DFT results

LAK with a full core hole on r²SCAN geometries gives an O atom (neighbours Ga at 1.89 Å (which has 4 O), Zn at 2.04 Å (4 O), In at 2.19 Å (5 O), In at 2.36 Å (6 O)) in amorphous InGaZnO4 (defect-free, quenched sample 1, 1 eV broadening, energy scale calibrated to ZnO's measured peak) (remark: such values missed their lab check; a learned potential made the glass) an onset of the O K-edge absorption (where the cross-section reaches 0.25 Mb) of 532.05 eV, a centroid of the O K-edge absorption (over 528 to 548 eV) of 538.30 eV, a peak energy of the O K-edge absorption (1st of 4 peaks) of 533.8 eV, a peak energy of the O K-edge absorption (2nd of 4 peaks) of 536.4 eV, a peak energy of the O K-edge absorption (3rd of 4 peaks) of 538.3 eV and a peak energy of the O K-edge absorption (4th of 4 peaks) of 544.5 eV.